Simulation summary

We ran r²SCAN ΔSCF on r²SCAN+rVV10 geometries on an O atom (bonded to H and C, and to Al of the surface) of intact adsorbed iPrOH on clean NiAl(110) (adsorbed at an areal density of 1.08/nm²) (remark: its lab check passed, but had no case like this) and found that its core-level O 1s binding energy (from the Fermi level, calibrated to one measured line) is 533.63 eV.

We ran HSE06 ΔSCF on r²SCAN+rVV10 geometries on an O atom (bonded to C and Si; one of 3 alike) of gaseous (3-aminopropyl)triethoxysilane (APTES) (molecule in isolation) and found that its core-level O 1s binding energy (from the vacuum level, calibrated to one measured line) is 537.28 eV and its core-level O 1s binding-energy shift (relative to O bonded to 2 H in gaseous H2O) is -2.62 eV.

When a surface O atom (bonded to 2 Zr, and to Si of the adsorbate; 0.1 Å above the adsorbate-free surface's top heavy atom) beside reacted SiF4 (split into F3Si (on O and Zr) and F (on Zr)) on clean (-111)-oriented monoclinic ZrO2 surface (adsorbed at an areal density of 0.75/nm²) is calculated with HSE06 ΔSCF on r²SCAN+rVV10 geometries (remark: its lab check passed, but had no case like this; other products may be lower), the core-level O 1s binding energy (from the vacuum level of the adsorbate-free surface, calibrated to one measured line) is 537.09 eV and the core-level O 1s binding-energy shift (relative to the substrate's own line) is 1.91 eV.

When an O atom (in C5H8O2; bonded to H and C; accepting an H bond from N, donating an H bond to O) of reacted acetylacetone (enol) (inserted into a surface Si-Si bond) on Si(100)-(2×1) with one NH2 and one H coadsorbed on each dimer in a non-alternating arrangement along the row (adsorbed at an areal density of 0.85/nm²) is calculated with r²SCAN ΔSCF on r²SCAN+rVV10 geometries (remark: other products may be lower), the core-level O 1s binding energy (from the vacuum level of the adsorbate-free surface, calibrated to one measured line) is 537.19 eV.

When an O atom (bonded to Ru, and to Ir of the surface; one of 3 alike) of intact adsorbed RuO4 on adsorbate-free Ir(111) (adsorbed at an areal density of 0.98/nm²) is calculated with RPBE ΔSCF on r²SCAN+rVV10 geometries (remark: its lab check passed, but had no case like this; at best metastable, as a reacted form is lower), the core-level O 1s binding energy (from the Fermi level, calibrated to one measured line) is 529.20 eV.

When an O atom (in Cl3HHfInO2; bonded to Hf and In) of the adsorbed product of the step In-O-H* + HfCl4 → In-O-HfCl3* + HCl (earlier: InMe3 binds at O-H and loses Me as CH4, then H2O replaces the grafted group's Me with OH, releasing CH4 (twice)) on α-cristobalite SiO2(101) with 4.9 single silanols per nm² (coverage 0.61 per nm²) is calculated with PBEsol ΔSCF on r²SCAN+rVV10 geometries (remark: its lab check passed, but had no case like this; the product may have lower forms), the core-level O 1s binding energy (from the vacuum level of the adsorbate-free surface, calibrated to one measured line) is 536.59 eV and the core-level O 1s binding-energy shift (relative to the substrate's own line) is -1.35 eV.

We ran HSE06 ΔSCF on r²SCAN+rVV10 geometries on a surface O atom (bonded to 2 Al, and to Ti of the adsorbate; level with the adsorbate-free surface's top heavy atom) beside the adsorbed product of the step O-H* + Ti(OiPr)4 → O-Ti(OiPr)3* + iPrOH on hydroxylated α-Al2O3(0001) surface with 15.3 bridging OH groups per nm² (adsorbed at an areal density of 0.73/nm²) (remark: its lab check passed, but had no case like this; the product may have lower forms) and found that its core-level O 1s binding energy (from the vacuum level of the adsorbate-free surface, calibrated to one measured line) is 533.52 eV and its core-level O 1s binding-energy shift (relative to the substrate's own line) is -0.64 eV.

When a surface O atom (bonded to 2 Hf, and to W of the adsorbate; level with the adsorbate-free surface's top heavy atom) beside intact adsorbed WF6 on bare monoclinic HfO2(-111) (coverage 0.76 per nm²) is calculated with r²SCAN ΔSCF on r²SCAN+rVV10 geometries (remark: its lab check passed, but had no case like this; at best metastable, as a reacted form is lower), the core-level O 1s binding energy (from the vacuum level of the adsorbate-free surface, calibrated to one measured line) is 536.73 eV, the core-level O 1s binding-energy shift (relative to the substrate's own line) is 1.24 eV, the initial-state part of the O 1s shift (relative to the substrate's own line) is 0.95 eV and the final-state (screening) part of the O 1s shift (relative to the substrate's own line) is 0.29 eV.

When an O atom (bonded to H and C, and to Si of the surface) of intact adsorbed MeOH on bare CoSi2(111) slab whose topmost trilayer is Si–Co–Si (adsorbed at an areal density of 0.91/nm²) is calculated with PBEsol ΔSCF on r²SCAN+rVV10 geometries (remark: its lab check passed, but had no case like this), the core-level O 1s binding energy (from the Fermi level, calibrated to one measured line) is 534.20 eV.

We ran PBEsol ΔSCF on r²SCAN+rVV10 geometries on an O atom (in CH3O3S; bonded to S, and to La of the surface; accepting an H bond from O) of the adsorbed product of the step OH* + MeSO3H → O3SMe* + H2O on hydroxylated hexagonal La2O3(0001), with 10.0 OH per nm² (coverage 0.83 per nm²) (remark: its lab check passed, but had no case like this; one of several forms of this termination; the surface is metastable, as it has a lower form; the product may have lower forms; a little less sure, as it converged slowly) and found that its core-level O 1s binding energy (from the vacuum level of the adsorbate-free surface, calibrated to one measured line) is 536.13 eV.

When an O atom (bonded to 3 Al at 1.75 to 1.83 Å; 3.3 Å into the amorphous Al2O3 from the electrode's outer plane) in a stack of W(110)–amorphous Al2O3–W(110) junction with O added at an areal density of 6.2 nm⁻² is calculated with PBEsol ΔSCF on r²SCAN geometries (remark: atoms' shifts narrowly missed their lab check; one small model of the interface; the stack has a lower, rebuilt form; the oxide's binding energies are probably too high), the core-level O 1s binding energy (from the Fermi level, calibrated to one measured line) is 532.09 eV.

We ran r²SCAN ΔSCF on r²SCAN+rVV10 geometries on a surface O atom (bonded to Ga, Zn and In, and to Sn of the adsorbate; 1.7 Å below the adsorbate-free surface's top heavy atom) beside intact adsorbed Sn(NMe2)4 on bare a-InGaZnO4 (adsorbed at an areal density of 0.86/nm²) (remark: its lab check passed, but had no case like this; one small patch, and a learned potential made the glass) and found that its core-level O 1s binding energy (from the vacuum level of the adsorbate-free surface, calibrated to one measured line) is 536.10 eV, its core-level O 1s binding-energy shift (relative to the substrate's own line) is 0.06 eV, its initial-state part of the O 1s shift (relative to the substrate's own line) is 0.30 eV and its final-state (screening) part of the O 1s shift (relative to the substrate's own line) is -0.24 eV.

We ran PBEsol ΔSCF on r²SCAN+rVV10 geometries on a surface O atom (bonded to 3 Mo, and to Si of the adsorbate; 0.3 Å above the adsorbate-free surface's top heavy atom) beside reacted Si(nPr)Cl3 (split into C3H7Cl2Si (on O) and Cl (on Mo)) on p(2×1)-O/Mo(110) (0.5 ML, threefold hollow) (adsorbed at an areal density of 0.89/nm²) (remark: its lab check passed, but had no case like this; other products may be lower) and found that its core-level O 1s binding energy (from the Fermi level, calibrated to one measured line) is 531.92 eV.

When a surface O atom (bonded to 3 Ti; accepting an H bond from O; 0.1 Å below the adsorbate-free surface's top heavy atom) beside reacted AlMe2(OiPr) (turned into C5H14AlO (with H from the slab, on O)) on (111)-oriented TiN with O on every N site of the next growth layer and H attached to one of every three such O atoms (adsorbed at an areal density of 1.08/nm²) is calculated with RPBE ΔSCF on r²SCAN+rVV10 geometries (remark: its lab check passed, but had no case like this; an idealized termination; other products may be lower), the core-level O 1s binding energy (from the Fermi level, calibrated to one measured line) is 530.35 eV.

We ran PBEsol ΔSCF on r²SCAN+rVV10 geometries on an O atom (bonded to O, and to Si of the surface; one of 2 alike) of intact adsorbed O2 on clean NiSi(010) slab (Miller indices referred to the Pnma cell with b shortest) (adsorbed at an areal density of 0.89/nm²) (remark: its lab check passed, but had no case like this; the thin slab distorts; the surface is metastable, as it has a lower form; at best metastable, as a reacted form is lower) and found that its core-level O 1s binding energy (from the Fermi level, calibrated to one measured line) is 530.97 eV.

When an O atom (bonded to C, and to W of the surface) of intact adsorbed CO2 on adsorbate-free W(110) (adsorbed at an areal density of 0.88/nm²) is calculated with RPBE ΔSCF on r²SCAN+rVV10 geometries (remark: its lab check passed, but had no case like this; at best metastable, as a reacted form is lower), the core-level O 1s binding energy (from the Fermi level, calibrated to one measured line) is 530.73 eV.